Calculated properties

Q: What does WC give for a (110) surface slab of silver chloride (≈10 Å thick, Ag → Au substitution at the outermost Ag sites) (remark: doubtful)?
A: The DOS near EF (about ±0.2 eV) is 0.157 states/eV per atom.

Q: What does DFT-PBEsol give for a (001)-oriented surface of orthorhombic nickel monosilicide in Pnma, No. 62 (11.2 Å thick layer)?
A: The DOS near EF (about ±0.2 eV) is 0.403 states/eV per atom.

Q: What does DFT-PBE give for a (001)-oriented surface of orthorhombic iron ditelluride (5.8 Å thick layer) (remark: doubtful)?
A: The DOS near EF (about ±0.2 eV) is 1.249 states/eV per atom.

Q: What does DFT (r2SCAN) give for a (010)-oriented surface of HfWO4 in Cmmm, No. 65 (13.9 Å thick layer)?
A: The DOS near EF (about ±0.2 eV) is 0.691 states/eV per atom.

Q: What does DFT-PBEsol give for the (100) surface of FeB-type TiSi in Pnma (9.8 Å film)?
A: The DOS near EF (about ±0.2 eV) is 0.574 states/eV per atom.

Task: estimate the DFT-PBEsol result for a (311) surface slab of AuGe2 (≈8 Å thick, Ge → In substitution at the outermost Ge sites) (remark: doubtful).
Answer: DOS near EF (about ±0.2 eV) 0.363 states/eV per atom

Q: What does DFT-PBEsol give for a (10-10)-oriented surface of hexagonal close-packed lead (12.0 Å thick layer)?
A: The DOS near EF (about ±0.2 eV) is 0.577 states/eV per atom.

Task: estimate the DFT-PBE result for a (010)-oriented surface of OsPtO4 in Cmmm, No. 65 (6.4 Å thick layer).
Answer: DOS near EF (about ±0.2 eV) 0.523 states/eV per atom

Task: estimate the DFT-PBE result for a (11-20)-oriented surface of α-titanium in P6_3/mmc, No. 194 (7.3 Å thick layer) (remark: doubtful).
Answer: DOS near EF (about ±0.2 eV) 1.128 states/eV per atom

Q: What does DFT-PBEsol give for HfZr in P-6m2, No. 187?
A: The DOS near EF (about ±0.2 eV) is 0.909 states/eV per atom and the Fermi-surface average of vF is 3.284 10⁵ m/s.

Task: estimate the DFT-PBEsol result for the (110) surface of Ru2PtNi in Pmmm (4.3 Å film).
Answer: DOS near EF (about ±0.2 eV) 1.559 states/eV per atom

Q: What does DFT-PBE give for Pd3Li in Pm-3m, No. 221?
A: The DOS near EF (about ±0.2 eV) is 0.986 states/eV per atom and the Fermi-surface average of vF is 3.084 10⁵ m/s.

Q: What does LDA+SOC give for Ta2W2Mo in Cm, No. 8?
A: The DOS near EF (about ±0.2 eV) is 0.506 states/eV per atom.

Q: What does DFT (LDA) give for a (11-20)-oriented surface of RuIrSi4 in R-3m, No. 166 (4.0 Å thick layer)?
A: The DOS near EF (about ±0.2 eV) is 0.622 states/eV per atom.

Task: estimate the AM05 result for W2GeSi3 in Amm2, No. 38 (remark: doubtful).
Answer: DOS near EF (about ±0.2 eV) 0.115 states/eV per atom

Q: What does DFT (r2SCAN) give for Zr2N in P4_2/mnm, No. 136?
A: The DOS near EF (about ±0.2 eV) is 0.451 states/eV per atom.